{"compound": "La3MnO6", "space_group": "Cmc21, #36", "method": "r2SCAN+U", "elastic modulus c11 [GPa]": 175, "elastic modulus c12 [GPa]": 63.7, "elastic modulus c13 [GPa]": 81.9, "elastic modulus c22 [GPa]": 157, "elastic modulus c23 [GPa]": 64.6, "elastic modulus c33 [GPa]": 218}
{"compound": "MoPd4Pt4", "space_group": "I4/mmm, #139", "method": "r2SCAN", "free-carrier plasma energy without interband screening [eV]": 4.74, "minimum Drude plasma frequency over polarization directions [eV]": 4.50, "−ε′/ε″ (633 nm)": 0.43, "opaque-surface solar absorptance α_sol [%]": 27, "T_vis of a 10 nm film [%]": 10, "width of the hyperbolic frequency range [eV]": 0.00}
{"compound": "BaZnP14", "space_group": "Pnma", "method": "r2SCAN", "absolute value of eQV_zz/h at the zinc nucleus [MHz]": 8.45, "highest-frequency Zn NQR line [MHz]": 2.52}
{"compound": "La15FeGe9", "space_group": "P63mc", "method": "r2SCAN", "interstitial electron count per f.u.": 0.10}
{"compound": "Pu7GeBr12", "space_group": "R-3, #148", "method": "r2SCAN+U", "ΔEf [eV atom⁻¹]": -1.76}
{"compound": "Cr5Ir6Al", "space_group": "Immm, #71", "method": "r2SCAN", "plasma energy [eV]": 3.04, "rms electron group velocity at EF [×10⁵ m/s]": 2.64, "product of electrical resistivity ρ and carrier mean free path λ [×10⁻¹⁶ Ω m²]": 15.1, "minimum plasma frequency [eV]": 2.10, "largest principal value of ωp [eV]": 3.42, "ρλ product along the best axis [×10⁻¹⁶ Ω m²]": 11.9}
{"compound": "Ba4Nb14O23", "space_group": "Cmmm", "method": "r2SCAN", "interband ε2 at 0.5 eV": 18, "interband ε2 at 0.75 eV": 15, "interband ε2 at 1 eV": 9.1, "interband ε2 at 1.25 eV": 8.5, "interband ε2 at 1.5 eV": 7.2, "interband ε2 at 2 eV": 11}
{"compound": "Ba2PtIn3", "space_group": "Cm", "method": "r2SCAN", "elastic modulus c46 [GPa]": 5.4}
{"compound": "FrNiO2", "space_group": "C2/m, #12", "method": "HSE06", "highest Ni on-site moment magnitude within atom-centered spheres [μ_B]": 0.81}
{"compound": "ZrNi4Zn8", "space_group": "I4/mmm, #139", "method": "r2SCAN", "DOS at EF [per eV per atom]": 0.53}
{"compound": "Cs2NpI5Br", "space_group": "I4mm, #107", "method": "r2SCAN+rVV10", "distance between the nearest neptunium and bromine atoms [angstrom]": 2.74, "distance between the nearest neptunium and iodine atoms [angstrom]": 2.98, "distance between the nearest cesium and iodine atoms [angstrom]": 4.11}
{"compound": "Ra3CaU2O9", "space_group": "P-3m1, #164", "method": "r2SCAN+U", "absolute local spin moment on U including SOC [μ_B]": 0.83}